formula & symmetry & case & functional & computed smallest direct gap [eV] \\
\hline
PdCs$_{2}$As$_{2}$ & #63 & ISPIN = 1 & r2SCAN+rVV10 & 1.08 \\